Computed values

## LuLa3N2Se2F2 in Cm, no. 8
r2SCAN results
average distance d_avg from La to the 3 nearest atoms: 2.421 angstrom
average distance d_avg from Lu to the 3 nearest atoms: 2.301 angstrom

## In2ScBN4 in C2/m, no. 12
r2SCAN results
minimum optical phonon frequency ω_min at the Γ point (imaginary modes negative): -661.2 cm⁻¹

## CoMo3 in Immm
PBEsol results
total magnetic moment per atom: 0.31 μ_B/atom

## Y2ZnSnN4 in Pm
MACE-MPA-0+D3(BJ) (machine-learned potential) results
bulk elastic modulus: 84 GPa

## Ga3NiMg2 in Pmm2, no. 25
r²SCAN+rVV10 results
mean atomic volume: 16.3 Å^3/atom

## TiBaN2 in P4/nmm, no. 129
WC results
remark: doubtful
m_e*: 0.22 m0

## In5CuBa in P4/mmm, no. 123
MACE-MPA-0 (machine-learned potential) results
remark: without LO-TO splitting
maximum zone-center phonon frequency (no LO-TO splitting): 126 cm⁻¹

## GaKGeSeS3 in P1, no. 1
HSE06 results
mean atomic volume: 28.2 Å^3/atom